Computed values

1. Sr2TiSnO6 (Fm-3m), +1% biaxial strain in the (001) plane: SevenNet-l3i5 (machine-learned potential) volume 13.2 Å³/atom
2. In2B4N3P3 (Amm2): PBEsol+D3(BJ) calculated band gap 0.54 eV
3. Ti3CuAl2 (P2/m): DFT-PBE magnetic moment 0.10 μB/atom
4. WMo3N4 (P-3m1): DFT-PBE (remark: doubtful: it includes the strain energy of another functional's geometry) formation energy -0.33 eV/atom
5. Mg3HgO4 (P2/m): DFT-PBE density 6.281 g/cm³, mean distance to the nearest neighbour 2.179 Å, lattice constant a 5.467 Å, lattice constant b 3.135 Å, lattice constant c 10.57 Å, β of the conventional cell 99.94 °
6. GeWO5 (I4mm), at 4 GPa: MACE-MPA-0 (machine-learned potential) volume 16.2 Å³/atom
7. HfGe3O8 (C2/m): DFT-PBE (remark: doubtful) mean distance from the Hf site to its 6 nearest neighbours 2.075 Å
8. silver sulphide (Ag2S) (Fm-3m): WC (remark: doubtful: it includes the strain energy of another functional's geometry) energy relative to the Cmcm structure 58.02 meV/atom
9. CaAg2GeO4 (I-42m), +2.4% uniaxial strain along [100]: DFT-PBE calculated band gap 0.42 eV
10. AlB7N6P2 (Pm), at 1.5 GPa: DFT (LDA) calculated band gap 0.00 eV
11. Ba2ZrHfO6 (P4/mmm): DFT-PBE calculated band gap 3.29 eV
12. MoAl5 (P6_322): DFT-PBEsol density of states within about 0.4 eV of the Fermi level 0.193 states/eV per atom
13. HfTi2NiSi4 (Pm), at 15 GPa: DFT-PBEsol volume 13.3 Å³/atom
14. marcasite-type osmium diantimonide, +2% uniaxial strain along [100]: DFT-PBEsol calculated smallest direct gap 0.726 eV
15. PbCaFeTaO6 (F-43m), at 3 GPa: LAK density of states within about 0.2 eV of the Fermi level 0.585 states/eV per atom, spin polarisation near the Fermi level -40.89 %, largest spin moment on one atom 2.066 μB
16. gallium telluride (GaTe), freestanding sheet, +1.5% biaxial strain in its plane: SevenNet-l3i5+D3(BJ) (machine-learned potential) (remark: without LO-TO splitting) highest zone-center phonon 256 cm-1
17. WRuP2Cl2 (P-6m2): DFT (LDA) density of states within about 0.2 eV of the Fermi level 0.472 states/eV per atom
18. SbNbP2Cl2 (P-6m2): PBE+D3(BJ) density 4.827 g/cm³, mean distance to the nearest neighbour 2.633 Å, lattice constant a 3.202 Å, lattice constant c 13.46 Å, mean distance from the Cl site to its 3 nearest neighbours 2.544 Å
19. high quartz (silica), -2% biaxial strain in the (0001) plane: PBE+D3(BJ) energy relative to the unstrained cell 4.130 meV/atom, mean in-plane stress, positive in tension -2.427 GPa
20. BaMo2As2 (I4/mmm): RPBE volume 23.1 Å³/atom
21. Mo2SSe3 (P-6m2): PBE+D3(BJ) density 6.682 g/cm³, mean distance to the nearest neighbour 2.486 Å, lattice constant a 3.244 Å, lattice constant c 25.13 Å, mean distance from the Mo site to its 6 nearest neighbours 2.496 Å
22. rock-salt barium telluride: PET-OMat-S (machine-learned potential) shear modulus (Hill average) 16.00 GPa, Young's modulus (Hill average) 40.33 GPa, elastic constant C11 65.51 GPa, elastic constant C12 9.31 GPa, elastic constant C44 10.77 GPa, Poisson's ratio (Hill average) 0.260
23. silver phosphide (Ag3P) (P6_3/mmc): DFT-PBEsol formation energy 0.14 eV/atom
24. gallium arsenide (GaAs): PET-OMat-S (machine-learned potential) bulk modulus 59 GPa [measured: bulk modulus 75.5 GPa]
25. RuCo3 (Cmmm): WC density of states within about 0.2 eV of the Fermi level 1.588 states/eV per atom, mean Fermi velocity 2.664 10⁵ m/s, spin polarisation near the Fermi level -25.13 %, largest spin moment on one atom 1.681 μB
26. GeSnSeTe (R3m): PET-OMat-S (machine-learned potential) volume 28.5 Å³/atom
27. CuZnO2 (P4/nmm): MACE-MPA-0 (machine-learned potential) (remark: without LO-TO splitting) highest zone-center phonon 560 cm-1
28. Ni2InSb3O8 (Ama2): PBE+U magnetic moment 0.00 μB/atom
29. Ti4Al2CN (P-3m1): PET-OMat-S (machine-learned potential) volume 13.6 Å³/atom
30. In4C2Ge (R3m), at 2 GPa: r²SCAN+rVV10 density of states within about 0.2 eV of the Fermi level 0.263 states/eV per atom
31. cesium hexafluorotitanate (Cs2TiF6) (P-3m1), +1.5% biaxial strain in the (0001) plane: PBE0 calculated band gap 7.95 eV
32. Re2SSe3 (P3m1): PBE+D3(BJ) density 9.707 g/cm³, mean distance to the nearest neighbour 2.482 Å, lattice constant a 3.159 Å, lattice constant c 12.69 Å, mean distance from the Re site to its 6 nearest neighbours 2.501 Å